Task: estimate the r2SCAN+SOC result for a neutral In vacancy (site 1 of 7) in In7N2P2Sb3 (R3m) (42-atom cell, from the pure elements) (remark: doubtful: it includes the strain energy of another functional's geometry).
Answer: defect formation energy 0.22 eV

Task: estimate the DFT-HSE06 result for a neutral Cu vacancy in CuTiGe (P63mc) (36-atom cell, from the pure elements) (remark: doubtful: it includes the strain energy of another functional's geometry).
Answer: defect formation energy 0.29 eV

Q: What does r2SCAN+D3(BJ) give for a neutral interstitial H atom (H_i) in TiTaMo2 (No. 99) (32-atom cell, from the pure elements) (remark: doubtful: it includes the strain energy of another functional's geometry)?
A: The defect formation energy is -0.69 eV.

Task: estimate the DFT-PBEsol result for a neutral As antisite on the S site (AsS) (site 2 of 2) in Y8As3PS4 (No. 166) (32-atom cell, from the pure elements).
Answer: defect formation energy 1.10 eV

Q: What does r2SCAN+D3(BJ)-ATM give for a neutral Ta monovacancy (VTa) (site 2 of 7) in Ta7NbC4 (No. 156) (48-atom cell, from the pure elements)?
A: The defect formation energy is 5.47 eV.

Q: What does DFT-PBEsol give for a neutral native N interstitial (N_i) in Ti2CrCN2 (No. 107) (30-atom cell, from the pure elements) (remark: not the ground state)?
A: The defect formation energy is 2.15 eV.

Task: estimate the DFT-r2SCAN result for a neutral Nb antisite on the Ru site (NbRu) (next to 1 Nb, 3 Ta and 4 Ti) in Ti3Ta2NbRu6 (No. 164) (36-atom cell, from the pure elements).
Answer: defect formation energy 0.01 eV

Q: What does PET-OMat-S (machine-learned potential) give for a neutral Al monovacancy (VAl) (site 1 of 3) in MgY2Pd3Al4 (No. 115) (30-atom cell, from the pure elements)?
A: The defect formation energy is 1.75 eV.